Calculations on a substitutional S impurity at the N site adjacent to a substitutional Fe impurity at the Ga site (S_N–Fe_Ga) in wurtzite GaN (P63mc) (charge 0, spin 2, about Cs symmetry, nucleus: Ga with 4 N at 1.91 to 1.97 Å, 3.23 Å from the atom with the most spin, mean of 2 alike) with HSE (remark: the isotropic part lacks core polarization) yield a Fermi contact term for ⁶⁹Ga of 11.2 MHz and a ⁶⁹Ga anisotropic hyperfine parameter b (A∥ = a + 2b) of 0.82 MHz. Calculations on Be on Ga's site next to Ca on Ga's site in beta-Ga2O3 (C2/m) (charge -1, spin 1/2, on the Ga site with 4 O at a mean 1.84 Å and the Ga site with 6 O at a mean 2.00 Å, about C1 symmetry, nucleus: Ga with 6 O at 1.92 to 2.08 Å, 4.0 Å from the atom with the most spin) with r2SCAN on HSE06 geometries (remark: the isotropic part lacks core polarization; in a test radical the isotropic part was over 25% off the all-electron value) yield a Fermi contact term for ⁶⁹Ga of -16.3 MHz and a ⁶⁹Ga anisotropic hyperfine parameter b (A∥ = a + 2b) of 0.84 MHz. Calculations on a substitutional La impurity at the Al site adjacent to a substitutional Ga impurity at the Al site (La_Al–Ga_Al) in sapphire (Al2O3) (charge +2, spin 1, about C1 symmetry, nucleus: Ga with 5 O at 1.82 to 2.13 Å, part of the defect, 2.37 Å from the atom with the most spin) with r2SCAN on HSE06 geometries (remark: the isotropic part lacks core polarization; in a test radical the isotropic part was over 25% off the all-electron value) yield a Fermi contact term for ⁶⁹Ga of -21.2 MHz and a ⁶⁹Ga anisotropic hyperfine parameter b (A∥ = a + 2b) of -0.65 MHz. With PBEsol on HSE06 geometries, we obtain for Ir on Ga's site in zinc-blende GaAs (F-43m) (charge +1, spin 1/2, about C3v symmetry, nucleus: Ga with 4 As at 2.45 to 2.46 Å, 7.97 Å from the atom with the most spin, mean of 3 alike) (remark: sensitive to the k-mesh; rough, as it's sensitive to the k-mesh; the isotropic part lacks core polarization) a Fermi contact term for ⁶⁹Ga of 31.7 MHz and a ⁶⁹Ga anisotropic hyperfine parameter b (A∥ = a + 2b) of 1.34 MHz.